Calculated properties

Within r²SCAN, LuP3O9 (lutetium metaphosphate) (Cc) is found to have a rigidity modulus of 32 GPa and an E of 75 GPa.

Within r2SCAN+rVV10, ScInS3 (R3c) is found to have a rigidity modulus of 33 GPa and an E of 88 GPa.

Within r²SCAN, Cs2Li2TiO4 (P-1) is found to have a rigidity modulus of 19 GPa and an E of 49 GPa.

Within r²SCAN, murchisite (Cr5S6) is found to have a rigidity modulus of 27 GPa and an E of 74 GPa.

Ra2Mn2Bi2O (P63/mmc) was studied in r2SCAN+rVV10, where its rigidity modulus equals 26 GPa and its E equals 65 GPa.

Within r²SCAN, Pt2Si (diplatinum silicide) (P-62m) is found to have a rigidity modulus of 32 GPa and an E of 92 GPa.

Within r2SCAN+rVV10, SrSn3Te4 (R-3m) is found to have a rigidity modulus of 28 GPa and an E of 68 GPa.

Cs2SnSe3 (C2/m) was studied in r2SCAN+rVV10, where its rigidity modulus equals 5 GPa and its E equals 14 GPa.